First-principles data

crystal, space group, case, functional, remark, result
YRu3SnSi, P-6m2, -, PBEsol, -, density of states within about 0.2 eV of the Fermi level 0.967 states/eV per atom; spin polarisation near the Fermi level -7.47 %; largest spin moment on one atom 0.106 μB
osmium, P63/mmc, -, r2SCAN, -, "density of states within about 0.2 eV of the Fermi level 0.561 states/eV per atom; mean Fermi velocity 8.154 10⁵ m/s; Drude plasma energy (mean over directions) 8.615 eV; Drude plasma energy (in the basal plane) 8.097 eV; Drude plasma energy (along c) 9.566 eV; resistivity times mean free path, ρλ (mean over directions) 5.566 10⁻¹⁶ Ω m²"
VPtS2Se2, P-3m1, -, r2SCAN+rVV10, -, density of states within about 0.2 eV of the Fermi level 0.499 states/eV per atom; spin polarisation near the Fermi level 72.51 %; largest spin moment on one atom 1.518 μB
Zr2AlC MAX phase, P63/mmc, -, WC, -, density of states within about 0.2 eV of the Fermi level 0.346 states/eV per atom
MoTaS3Se, P3m1, -, r2SCAN+rVV10, -, density of states within about 0.2 eV of the Fermi level 0.392 states/eV per atom
Ni3Sn4, C2/m, -2% biaxial strain in the (100) plane, PBEsol, -, "density of states within about 0.2 eV of the Fermi level 0.380 states/eV per atom; energy relative to the unstrained cell 8.874 meV/atom; mean in-plane stress, positive in tension -4.049 GPa"
InBPAs, P3m1, +1.6% biaxial strain in the (10-10) plane, r2SCAN, -, density of states within about 0.2 eV of the Fermi level 0.045 states/eV per atom
Sr2Zn4TlIn, R-3m, on the lattice of Sr2Hg4TlIn, PBE, -, density of states within about 0.2 eV of the Fermi level 0.488 states/eV per atom
RuCoSi4, P4/mmm, at 4 GPa, PBE, -, density of states within about 0.2 eV of the Fermi level 0.412 states/eV per atom
VTaSi2, Cmmm, on the lattice of HfTaSi2, LDA, doubtful, density of states within about 0.2 eV of the Fermi level 0.742 states/eV per atom
ordered Ta0.5Nb0.5N, P-6m2, "-3.6% biaxial strain in the (0001) plane, other dimensions held", PBEsol, -, "density of states within about 0.2 eV of the Fermi level 0.072 states/eV per atom; energy relative to the unstrained cell 82.42 meV/atom; mean in-plane stress, positive in tension -36.71 GPa"
VSn2, P6422, "+3.6% uniaxial strain along [0001], other dimensions held", PBEsol, -, "density of states within about 0.2 eV of the Fermi level 0.651 states/eV per atom; spin polarisation near the Fermi level 21.55 %; largest spin moment on one atom 0.738 μB; energy relative to the unstrained cell 14.13 meV/atom; uniaxial stress, positive in tension 6.605 GPa"